Formula	Space group	System	Theory	Density of states within about 0.4 eV of the Fermi level [states/eV per atom]
ordered W0.75Mo0.25Si2	C2/m	uniaxially strained by -1.5% along [010]	GGA-PBE	0.134